First-principles data

harmonic transition-state theory on RPBE//rev-vdW-DF2 predicts that the reaction Mo(HN(CH3)2)(N(CH3)2)2(NH2)* → Mo(N(CH3)2)2(NH2)* + HN(CH3)2* on Mo/N-terminated β-Mo2N(001) (remark: the program warned about an electronic state; only an estimate, as no saddle converged) has a lg(k_fwd/s⁻¹) at 200 °C of 8.3, a lg(k_fwd/s⁻¹) at 300 °C of 9.2, a lg(k_fwd/s⁻¹) at 400 °C of 9.9 and a common logarithm of the rate constant of the back reaction in s⁻¹ per site, at 300 °C and unit coverages of -0.7. DFT-r2SCAN gives the F-43m InAs host with phosphorus incorporated at 3.12% of the arsenic lattice positions (5.6×10²⁰ cm⁻³) (ordered doping with neutral centers, lattice parameters constrained to undoped r2SCAN+rVV10 values, excluding spin-orbit coupling) (remark: not checked against measurements) a dopant-induced VB edge shift (host-core reference) of -0.011 eV, a spectral weight retained by the valence band edge of 100 %, a P character of the VBM of 1.9 %, a CBM shift upon doping, with host-core alignment of -0.001 eV, a Bloch spectral weight of the CB edge of 100 % and a phosphorus character of the conduction band edge of 1.5 %. r2SCAN+rVV10 predicts that the band of the antisymmetric C-H stretch of CH2 bonded to C and Rh (one mode per cell) at the reacting site after the step ZnEt2 → ZnEt* + Et* on bare Rh(111) (1.0 nm² cell) (remark: the product may have lower forms) has an average length of the stretching bonds of 1.097 Å and a longitudinal interatomic force constant (Cartesian IFC) of the bond of 29.0 eV/Å². PBE0-D3(BJ)//ωB97X-D3(BJ) predicts that the gas-phase reaction MoH2Cp2 + SiH(OSiH3)3 → MoH(Si(OSiH3)3)Cp2 + H2 (second reactant: a molecular model of a hydride; surface modeled: silica) (remark: not checked against measurements) has a Δ‡H at 298 K (singlet PES, referenced to separated reactants) of 165.9 kJ mol⁻¹. dielectric-dependent r2SCAN hybrid on r2SCAN geometries gives Be_i at the B-terminated core of the 90° Shockley partial in boron monoarsenide in F-43m (Burgers vector 1/6⟨112⟩, line along ⟨110⟩, glide plane (111), core structure: glide set, with the double-period reconstruction, one defect per 13.5 Å of line) (remark: the same calculation in r2SCAN missed its lab check in Si; includes the potential of a charged line, which depends on the cell) a defect–dislocation interaction energy at defect charge q = +2, with attraction counted as positive of 1.75 eV. transition-state theory on HSE06-D3(BJ)//r2SCAN+rVV10 predicts that the etch step (*N)SiF3 + HF(g) → *NH + SiF4(g) (HF breaking the last Si-N back bond, with a neighbouring group of the surface as the proton's relay; once the site has reacted with 2 HF) on β-Si3N4(0001) with 6.0 OH and 6.0 NH per nm² (1.50 nm² cell) (remark: r2SCAN+rVV10 missed its lab check on barriers; a lower path may exist; the surface is metastable, as it has a lower form) has a log10 reaction rate (s⁻¹ per free site, from gas, 1 Torr, 25 °C) of -24.5, a log10 reaction rate (s⁻¹ per free site, from gas, 1 Torr, 250 °C) of -13.1, a log10 reaction rate (s⁻¹ per free site, from gas, 1 Torr, 600 °C) of -7.0, a log10 of the rate constant in s⁻¹ for passage from the adsorbed state through the TS at 25 °C of -23.5, a log10 of the rate constant in s⁻¹ for passage from the adsorbed state through the TS at 250 °C of -8.3 and a log10 of the rate constant in s⁻¹ for passage from the adsorbed state through the TS at 600 °C of -0.2. DFT-r2SCAN predicts that the v_O-Hᵢ associate in cubic scandium sesquioxide in Ia-3 (charge 0, C1 symmetry, atom: the defect's H, with 4 Sc as neighbours) (remark: the H fills the vacancy) has an on-site IFC along the stiffest principal axis (rest of the lattice fixed) of 6.13 eV/Å², an on-site force constant along the intermediate principal axis (all other atoms fixed) of 3.59 eV/Å², a lowest eigenvalue of the single-atom Hessian (all other atoms frozen) of 1.64 eV/Å² and a harmonic ZPE(H) − ZPE(D) of 53 meV. r2SCAN+rVV10 predicts that a surface Mo atom (bonded to H and 10 Mo, and to C of the adsorbate; level with the adsorbate-free surface's top heavy atom; one of 2 alike) beside reacted SiMe3F (split into C2H6FSi (on Mo) and CH3 (on Mo)) on bare Mo(110) surface (adsorbed at a surface density of 0.89 × 10¹⁴ per cm²) (remark: other products may be lower) has a Mo–H bond length of 2.10 Å, a d_min(Mo–Mo) of 2.66 Å, a largest bonded Mo–Mo distance of 3.16 Å and a Mo–C(ads) bond length of 2.36 Å. HSE06 on r2SCAN+rVV10 geometries predicts that 2H-stacked MoS₂ (P63/mmc) in which rhenium substitutes for 4.17% of the molybdenum atoms (impurity density 7.7×10²⁰ cm⁻³) (layered bulk crystal, periodic neutral dopants, pristine r2SCAN+rVV10 cell, no SOC) (remark: not checked against measurements) has an energy of the K conduction-band valley above the conduction-band minimum (undoped host) of 0.001 eV and a doping-induced change in the energy of the K electron valley above the conduction band edge of -0.064 eV. r2SCAN on r2SCAN+rVV10 geometries predicts that a surface Ag atom (bonded to H and 9 Ag; 0.1 Å above the adsorbate-free surface's top heavy atom; one of 3 alike) beside the adsorbed product of the step H2O → OH* + H* (H2O dissociates at a bond to H) on bare Ag(111) (coverage 0.87 per nm²) (remark: the product may have lower forms) has an atoms-in-molecules (AIM) charge on Ag in the ground state of 0.06 e and a Bader charge of Ag with the core hole (hole charge included) of 0.47 e. DFT-r2SCAN predicts that Hf on Co's site in CoSi2 in Fm-3m (rich limits set by the pure elements or spontaneous vacancies, ignoring other compounds) (remark: not checked against measurements) has a solution energy of Hf under Co-rich conditions, relative to bulk Hf of 3.01 eV and a solution energy of Hf under Si-rich conditions, relative to bulk Hf of 1.78 eV. HSE06 on r2SCAN geometries predicts that an O atom (bonded to 1 In, 1 Ga and 1 Zn; 2.95 Å from the defect) at an O vacancy holding two H (charge 0; as two H on metals; the missing O was bonded to 3 In and 1 Zn; nearest metals Zn at 2.3 Å, In at 2.3 Å, In at 2.4 Å, In at 2.5 Å and In at 3.0 Å) in amorphous 1:3:6 indium-gallium-zinc oxide (remark: such values missed their lab check; a learned potential made the glass) has an oxygen-17 quadrupolar coupling C_Q of 5.03 MHz. r2SCAN+rVV10 predicts that the etch step (*Ge)2(*GeH)Ge(OH) + HF(g) + HF(g) → (*Ge)2(*GeH)GeF + HF(g) + H2O(g) (HF replacing OH, with a second HF as the proton's relay) on germanium (100)-(2×1) surface whose dimers each carry one OH and one H, with OH always on the same side of the row (reacting Ge with initial Ge–O 1.80 Å and Ge–Ge 2.44, 2.45, 2.52 Å, 1.80 Å bond cleaved, 1.28 nm² supercell) (remark: its k-points omit Γ, so the gap may be too wide) has a pre-reaction highest occupied energy level of the slab with respect to vacuum of -5.08 eV, a vacuum-referenced lowest unoccupied eigenvalue of the slab prior to the step of -3.68 eV and a top of the slab's occupied states relative to vacuum at the end of the step, with any evolved gas removed of -5.33 eV. DFT (LDA) predicts that an antiparallel bilayer of GaSe-type InTe in AbbA AccA stacking (stacking notation starts at the bottom, capitals mark anions) (remark: not checked against measurements) has an energy vs. the AbbA BaaB stacking of 97.13 meV per unit cell and an interlayer gap Δz between the interfacial atomic planes of 4.045 Å. DFT-r2SCAN predicts that a Zn atom (bonded to 4 O; 3.32 Å from the defect) at an O vacancy (charge +2; the missing O was bonded to 1 Ga and 3 Zn; nearest metals Ga at 2.1 Å, Zn at 2.4 Å, Zn at 2.4 Å, Zn at 2.6 Å and Zn at 3.3 Å) in non-crystalline Ga-Zn oxide of metal composition Ga:Zn = 1:2 (remark: such values missed their lab check; a learned potential made the glass; includes a lasting rearrangement of the glass) has a C_Q(⁶⁷Zn) of -22.3 MHz and an asymmetry parameter η of the electric field gradient tensor of 0.38. harmonic transition-state theory on optB88-vdW//rev-vdW-DF2 gives AlH(CH₃)₂* → Al(CH₃)₂* + H* over Al-terminated Al₃Ta(110) in the presence of 3.6 N(CH₃)₂ per nm² (simulation cell of 1.4 nm² in the surface plane) (remark: the same calculation in rev-vdW-DF2 missed its lab check on clean surfaces' barriers) a lg(k_fwd/s⁻¹) at 200 °C of 8.5, a lg(k_fwd/s⁻¹) at 300 °C of 9.4, a lg(k_fwd/s⁻¹) at 400 °C of 10.0 and a common logarithm of the reaction probability per surface collision from the gas phase at 300 °C, layer blocking not included of -1.9.